Pt3NiAl5 in P3m1 | r²SCAN | lattice parameter a: 4.147 Å | cell parameter along the c axis: 10.10 Å
Pd2P in Fm-3m | r²SCAN | lattice parameter a: 5.689 Å | ρ_calc: 8.794 g/cc | average nearest-neighbor distance: 2.464 Å | smallest interatomic separation: 2.464 Å
Li3RhH4 in Cmcm | r²SCAN (remark: doubtful: two programs disagree under PBEsol) | lattice parameter a: 3.762 Å
MgSiO3 post-perovskite in Cmcm, Ge substituting for Mg, 1 in 6 | HSE06 | lattice parameter a: 2.697 Å | lattice parameter b: 9.272 Å | cell parameter along the c axis: 6.736 Å | ⟨d⟩ from the doped site to its 8 NNs: 2.293 Å | relative change in mean atomic volume: 4.141 %
NbMnIrAl in F-43m | PBEsol | lattice parameter a: 6.056 Å | ρ_calc: 10.98 g/cc | average nearest-neighbor distance: 2.622 Å | smallest interatomic separation: 2.622 Å
Ba2MgAg3Sn4 in C222 | r²SCAN | lattice parameter a: 6.716 Å | lattice parameter b: 6.735 Å | cell parameter along the c axis: 12.07 Å
GaPSe4 in P-42c, As substituting for Se, 1 in 32 | HSE06+D3 | lattice parameter a: 6.106 Å | cell parameter along the c axis: 9.202 Å | ⟨d⟩ from the doped site to its 2 NNs: 2.390 Å | relative change in mean atomic volume: 0.181 %
BaHfSe3 in P-1 | HSE06 | lattice parameter a: 6.509 Å | lattice parameter b: 7.228 Å | cell parameter along the c axis: 7.233 Å | ρ_calc: 6.324 g/cc | average nearest-neighbor distance: 2.783 Å | smallest interatomic separation: 2.652 Å
WRuNi2 in I-4m2 | r²SCAN | lattice parameter a: 3.698 Å | cell parameter along the c axis: 7.345 Å | ρ_calc: 13.30 g/cc | average nearest-neighbor distance: 2.606 Å | smallest interatomic separation: 2.606 Å
Na2Te3Mo3O16 in C2 | HSE06 | lattice parameter a: 10.47 Å | lattice parameter b: 11.43 Å | cell parameter along the c axis: 7.332 Å
B5N4As in Imm2, Zn substituting for B (next to 3 N), 10% Zn | r²SCAN | lattice parameter a: 2.730 Å | lattice parameter b: 14.07 Å | cell parameter along the c axis: 3.992 Å | ⟨d⟩ from the doped site to its 3 NNs: 1.875 Å | relative change in mean atomic volume: 5.910 %
Sr3RuFe2O9 in P-3m1, Ir_Fe defect, substitution level 1/6 | r²SCAN | lattice parameter a: 5.523 Å | cell parameter along the c axis: 6.772 Å | ⟨d⟩ from the doped site to its 6 NNs: 1.950 Å | relative change in mean atomic volume: 1.508 %
Ti6In2N in P-3m1 | r²SCAN | lattice parameter a: 5.932 Å | cell parameter along the c axis: 4.793 Å
ordered Sn0.25Si0.25Ge0.5 in P-4m2 | r²SCAN | lattice parameter a: 4.117 Å | cell parameter along the c axis: 17.58 Å
Ni7Sn in P-6m2, Au_Ni defect (site 1 of 3), substitution level 1/21 | r²SCAN | lattice parameter a: 5.125 Å | cell parameter along the c axis: 4.188 Å | ⟨d⟩ from the doped site to its 12 NNs: 2.630 Å | relative change in mean atomic volume: 2.446 %
Cu2HgSnSSe3 in Cm | r²SCAN | lattice parameter a: 8.186 Å | lattice parameter b: 8.206 Å | cell parameter along the c axis: 6.976 Å